First-principles data

1. Ga-substituted wurtzite Al0.75Sc0.25N (8.33% cation-site substitution), (0001) film at +2% biaxial strain, one quasi-random Al32Sc12Ga4N48 cell, uniform polarization reversal through the layered hexagonal structure: GGA-PBEsol (remark: the same calculation in r2SCAN+rVV10 missed its lab check; real films switch at far lower fields) intrinsic coercive field from the path's steepest slope (forward) 16.4 MV/cm, intrinsic coercive field from the path's steepest slope (backward) 15.9 MV/cm
2. bare monoclinic HfO2(001), surface Hf atom (bonded to 6 O, and to C of the adsorbate; 0.8 Å below the adsorbate-free surface's top heavy atom) beside reacted AlMe3 (split into C2H6Al (on Hf and O) and CH3 (on Hf)), coverage 0.95 per nm²: PBEsol ΔSCF on r2SCAN+rVV10 geometries (remark: its lab check passed, but had no case like this; the surface is metastable, as it has a lower form; its calibration, in a metal, may not carry over; other products may be lower; less sure for a transition metal in a compound) core-level Hf 4f7/2 binding energy (from the vacuum level of the adsorbate-free surface, calibrated to one measured line) 21.82 eV
3. InGaZnO4 [P2/m], Ga on Zn's site next to Zn on Ga's site, Ga and Zn ordered in rows, charge 0, atom: Ga with 5 O at 1.86 to 2.09 Å, part of the defect: r²SCAN Bader charge of Ga (ground state) 1.94 e, change in the Bader charge of Ga (from the perfect crystal) 0.01 e
4. reaction RhCp(CO)2* → RhCp(CO)* + CO* on Rh(111) precovered with 1.3 (Cp) per nm², 1.57 nm² cell: RPBE//rev-vdW-DF2 (remark: it may split as it lands) activation barrier from the adsorbed reactant 0.09 eV
5. clean Ru(0001), ordered monolayer of the amine C6H7N (R-NH2 → RNH2*, R = phenyl), 3.97 molecules per nm², 2 per cell: r2SCAN+rVV10 on rev-vdW-DF2 geometries (remark: not checked against measurements) reaction energy per molecule (from the uncoated surface and the gas, negative if favourable) -1.38 eV, work function of the uncoated surface 5.17 eV
6. gaseous Zr(MeCp)2Me⁺, singlet, cation of: methylbis(methylcyclopentadienyl)zirconium: ωB97X-D3(BJ) zero-point energy 7.101 eV
7. a 3-layer stack of WS2 in AbA BcB AbA stacking, sites lettered from the bottom, anions in capitals, doped by two symmetric gates, carriers at 300 K, atoms held fixed: DFT-LDA (remark: not checked against measurements) share of the carriers on layer 1 from the bottom with 1×10¹³ electrons per cm² 0.32, share of the carriers on layer 2 from the bottom with 1×10¹³ electrons per cm² 0.36, share of the carriers on layer 3 from the bottom with 1×10¹³ electrons per cm² 0.32, share of the carriers on layer 1 from the bottom with 3×10¹³ electrons per cm² 0.34, share of the carriers on layer 2 from the bottom with 3×10¹³ electrons per cm² 0.33, share of the carriers on layer 3 from the bottom with 3×10¹³ electrons per cm² 0.34
8. near-interface Si DB (three Si back bonds) with extra H in Al2O3/Si(001), 0.9 Å into the Si from interface 1, the upper (001) face of Si against Al2O3: HSE (remark: one site in one model; a lower structure may be missing; this method missed its lab check) binding energy (positive if bound) relative to interstitial H 7.9 Å into the Si (Fermi level at the VBM of Si) 1.73 eV, binding energy (positive if bound) relative to interstitial H 7.9 Å into the Si (Fermi level at mid-gap of Si) 2.34 eV, binding energy (positive if bound) relative to interstitial H 7.9 Å into the Si (Fermi level at the CBM of Si) 1.68 eV
9. Co [P6_3/mmc], in compression along [10-10], other stresses relaxed: GGA-PBEsol strain energy (at 0.8% compressive strain) 0.6 meV/atom, strain energy (at 2% compressive strain) 4.1 meV/atom, strain energy (at 4% compressive strain) 17.1 meV/atom, strain energy (at 6% compressive strain) 39.0 meV/atom, strain energy (at 8% compressive strain) 68.9 meV/atom, strain energy (at 8.4% compressive strain) 75.6 meV/atom
10. clean Si0.75Ge0.25(001)-2×1, band of the twist of SiH2 bonded to two Si (mixed with the wag of SiH2 bonded to two Si; one mode per cell) at the reacting site after the step Si2H6(g) → Si2H5* + H* (at the two atoms of one dimer (bare Si and bare Si)), 2.4 nm² cell: GGA-PBEsol (remark: not checked against measurements; the product may have lower forms; rough, from few k-points) infrared intensity (per cell, summed over both in-plane directions) 150 km/mol
11. Ba + W system (two neutral atoms in free space), lowest electronic state found, relative to the separate atoms: scalar-relativistic MP2 (remark: not checked against measurements; lacks spin-orbit coupling, which matters here; less sure, as one determinant describes the pair poorly) interaction energy (2 Å apart) 2.155 eV, interaction energy (2.2 Å apart) 0.589 eV, interaction energy (2.4 Å apart) -0.234 eV, interaction energy (2.6 Å apart) -0.561 eV
12. RhBe [Pm-3m], averaged over orientations, single crystal with fully diffuse surfaces: r2SCAN+SOC + a Boltzmann size-effect model (remark: not checked against measurements; its bulk resistivity comes from a calculation that missed its lab check) square-wire resistivity at 295 K (5 nm wide) 17.4 μΩ cm, square-wire resistivity at 295 K (10 nm wide) 11.8 μΩ cm, square-wire resistivity at 295 K (20 nm wide) 9.05 μΩ cm, square-wire resistivity at 295 K (50 nm wide) 7.45 μΩ cm
13. gas-phase reaction e + Os(OH) → Os⁺ + OH + 2e: CCSD(T)//ωB97X-D3(BJ) (remark: not checked against measurements; includes a large, rough spin-orbit shift) thermochemical threshold energy at 0 K 11.85 eV
14. gas-phase negative ion formation via e⁻ + ZnFI → ZnI⁻ + F: r2SCAN-D4//ωB97X-D3(BJ) (remark: not checked against measurements) thermochemical threshold energy at 0 K 2.84 eV
15. Ni3Si [Pm-3m], Si-site vacancy: r2SCAN + dilute-defect thermodynamics (remark: this method missed its lab check on diffusion in compounds; uses lower magnetic states in which it wasn't relaxed) effective (Arrhenius) formation energy at 300 °C (stoichiometric crystal) 2.03 eV, effective (Arrhenius) formation energy at 300 °C (0.2 at.% excess Ni) 1.29 eV, effective (Arrhenius) formation energy at 300 °C (0.2 at.% excess Si) 2.78 eV
16. breaking of the Sn-O bond in a cluster model of SnO2, Sn(OH)3-OSn(OH)3, on reaction with HF in the aqueous phase, 2 further explicit waters, etchant at 1 mol/L, a path on which the metal first binds the new group: B3LYP-D4/C-PCM (remark: this method missed its lab check; the metal has fewer neighbors than in many solids, so may react far more easily than its film; the metal may hold too few waters; ωB97M-V's barriers on metals are below measured ones; forms with a further bridge, which can be much lower, were left out) Gibbs energy rise at 25 °C (between the two points that set ωB97M-V's barrier) 43.3 kJ/mol
17. surface reaction CH2NH(a) → CH2N(a) + H(a) on the N termination of ε-TaN(10-11): rev-vdW-DF2 (remark: this method missed its lab check) activation barrier from the adsorbed reactant 1.50 eV, energy of the transition state relative to the gas-phase reactant -1.83 eV
18. amorphous In-Ga-Zn-O (In:Ga:Zn = 4:2:3), H atom (of a hydroxyl; nearest O at 0.976 and 2.22 Å; its O has In at 2.13 Å (which has 5 O), Zn at 2.16 Å (4 O), In at 2.22 Å (5 O)) at interstitial H (charge +1; as a hydroxyl; nearest metals In at 2.6 Å, In at 2.7 Å, Zn at 2.9 Å, In at 3.2 Å and In at 3.3 Å): r²SCAN (remark: such values missed their lab check, which had only other elements; a learned potential made the glass) quadrupole coupling C_Q of ²H 0.268 MHz, field-gradient asymmetry η 0.03
19. Si-doped InAs (F-43m, 6.6×10²⁰ cm⁻³, 3.7% of In sites substituted), periodic array of neutral dopants, at the undoped r2SCAN+rVV10 lattice, no spin-orbit coupling: r²SCAN (remark: the same calculation in HSE06 missed its lab check) rise of the absorption edge (undoped host with as many electrons in rigid bands) 1.449 eV, optical effective mass (undoped host with as many electrons in rigid bands) 0.239 m_e, unscreened plasma energy (undoped host with as many electrons in rigid bands) 1.95 eV
20. clean Mo(110), reaction Ru(EtCp)2 → C14H17Ru* + H* (by C-H scission; Ru(EtCp)2 = bis(ethylcyclopentadienyl)ruthenium) at a full inhibitor layer of butanethiol (bound by BuSH → C4H9S* + ½ H2; 5.9 per nm²), 1.54 nm² cell: rev-vdW-DF2//r2SCAN+rVV10 (remark: not checked against measurements; from a constrained structure, not a true saddle; the inhibitors move aside, over an unknown barrier) transition-state energy (relative to the separated reactants) 4.45 eV, activation barrier (from the adsorbed state) 4.88 eV, shift of the transition-state energy by the inhibitor (inhibited less uninhibited surface, each at its best site) 7.14 eV
21. first transition state in the aqueous cleavage of the Si-N bond of Si(OSiH3)2(NH2)-NHSiH3 (a cluster model of silicon oxynitride) by H3PO4, 3 further explicit waters, etchant at 1 mol/L, associative path; at this point: Si-O forms: B3LYP-D4/C-PCM Si-N distance (bond to the leaving group) 1.686 Å, magnitude of the imaginary frequency 62 cm-1, Si-O distance (forming bond) 2.462 Å, angle between the forming bond and the bond to the leaving group 84 degrees
22. formation of [Fe(HCO3)(OH)(H2O)4]⁺ and H2O from [Fe(H2O)6]³⁺ and CO3²⁻ in aqueous solution, ligand, in any protonation state: carbonate: ωB97M-V/SMD//B3LYP-D4 with no outer waters (remark: this method missed its lab check; the method's mean absolute error on like measurements is 8.1 log units) log10 of the binding constant at 25 °C 33.6, standard Gibbs energy of reaction at 25 °C -191.9 kJ/mol
23. Cl/InP(110) with 8.2 Cl atoms nm⁻² adsorbed on the originally clean surface, 1.47 nm² cell: r2SCAN+rVV10 (remark: a rebuilt layer, which a real surface needn't reach; this method missed its lab check on level shifts) shift of the vacuum level from the unmodified surface (against the potential deep in the slab) 1.57 eV
24. an adlayer of CH on Hf/N-terminated HfN(100), 1.03 nm² cell: rev-vdW-DF2 (remark: not checked against measurements; the program warned about an electronic state) mean formation energy per adsorbate (1.0 per nm², against CH4(g) and H2(g)) 2.10 eV, mean formation energy per adsorbate (5.8 per nm², against CH4(g) and H2(g)) 1.95 eV, mean formation energy per adsorbate (7.8 per nm², against CH4(g) and H2(g)) 1.93 eV, mean formation energy per adsorbate (8.8 per nm², against CH4(g) and H2(g)) 1.99 eV, mean formation energy per adsorbate (9.7 per nm², against CH4(g) and H2(g)) 2.11 eV